Calculated properties

intermetallic Sc<sub>12</sub>Fe<sub>6</sub>Sn (space group Im-3); r2SCAN; theoretical band gap with SOC: 0.00 eV
HgCdTe<sub>2</sub> (mercury cadmium telluride) (space group Pmn2<sub>1</sub>), fluorine on the tellurium site (FTe), position 2a, x/a = 0, y/b = 0.42, z/c = 0.87; r2SCAN+rVV10 with HSE06 band edges; trap level E<sub>t</sub> − E<sub>v</sub> (+/-): 0.54 eV; trap depth E<sub>c</sub> − E<sub>t</sub> (+/-): 0.18 eV
AsBe<sub>2</sub>P<sub>3</sub>Si<sub>2</sub> (space group C2), aluminum on the silicon site (AlSi); r2SCAN with HSE06 band edges; trap level E<sub>t</sub> − E<sub>v</sub> (0/-): 0.06 eV; trap depth E<sub>c</sub> − E<sub>t</sub> (0/-): 1.62 eV
(20-1)-oriented monoclinic CoO<sub>6</sub>V<sub>2</sub> surface, terminated by O over V; r2SCAN+U; energy of filled surface states above the top of the valence band: 0.15 eV; direction-averaged surface stress (tensile positive): -0.4 N/m
ZnIn2SnP4 (space group I-42m), Sn vacancy, in the growth that favours it most; r2SCAN with HSE06 band edges; E<sub>form</sub> (E<sub>F</sub> at midgap): 2.29 eV
Ru<sub>7</sub>IrO<sub>16</sub> (ruthenium iridium oxide) (space group Immm), (001) face, terminated by Ru<sub>2</sub>O<sub>4</sub> over Ru<sub>2</sub>O<sub>4</sub> and RuIrO<sub>4</sub> and, on the other side, terminated by Ru<sub>2</sub>O<sub>4</sub> over RuIrO<sub>4</sub>; r2SCAN; averaged surface energy E<sub>surf</sub>: 2.09 J/m²; directionally averaged mean tensile surface stress f: -0.4 N/m
Sr<sub>2</sub>GaAlSe<sub>5</sub> (strontium gallium aluminum selenide) (space group Cmc2<sub>1</sub>), aluminum monovacancy (VAl), in the growth environment that most promotes this defect; r2SCAN+rVV10 with HSE06 band edges (remark: further charges may be stable); formation energy at the VBM for charge state +3: 0.56 eV; formation energy at the VBM for charge state +2: 0.37 eV; formation energy at the VBM for charge state +1: 0.43 eV; formation energy at the VBM for charge state 0: 1.56 eV; formation energy at the VBM for charge state -1: 2.47 eV; formation energy at the VBM for charge state -2: 3.40 eV
monoclinic O<sub>2</sub>Zr, interstitial ruthenium (Ru<sub>i</sub>) diffusion, q = +4, unpaired electrons: 2; r2SCAN; E<sub>mig</sub> along [1 0 1]: 2.93 eV; upper limit on E<sub>mig</sub> for 3D diffusion: 3.06 eV